Simulation summary

HSE06 hybrid DFT run on SrZnF4 in I41/a finished: formation energy per atom = -3.29 eV atom⁻¹
r2SCAN meta-GGA run on Ti3Ni2Zn3 in P4/mmm finished: formation energy per atom = -0.25 eV atom⁻¹
r2SCANh run on Ag7CuCd4Si4S16 in P1, no spin finished: formation energy per atom = -0.62 eV atom⁻¹
r2SCAN meta-GGA run on GdPtZn2 in Cmcm finished: formation energy per atom = -0.75 eV atom⁻¹
HSE06 hybrid DFT run on PrMoO4Br in C2/m finished: formation energy per atom = -2.48 eV atom⁻¹
r2SCAN+D4 run on Bi7CdGe8Te20 in P3m1 finished: formation energy per atom = -0.15 eV atom⁻¹
r2SCAN+rVV10 run on La7Bi3N2 in I4/mmm finished: formation energy per atom = -1.21 eV atom⁻¹
r2SCAN meta-GGA run on CaTi2O5 in Pmmn finished: formation energy per atom = -3.38 eV atom⁻¹
r2SCAN+U run on K2FeF6 in I4/mmm finished: formation energy per atom = -2.65 eV atom⁻¹
HSE06 hybrid DFT run on ordered Mg0.5Cd0.5Br2 in C2/m finished: formation energy per atom = -1.33 eV atom⁻¹
r2SCAN+rVV10 run on Ti3Tc2Zn in P4/mmm finished: formation energy per atom = -0.49 eV atom⁻¹
r2SCAN+rVV10 run on Y4Cu2AuSb8 in I-42m finished: formation energy per atom = -0.75 eV atom⁻¹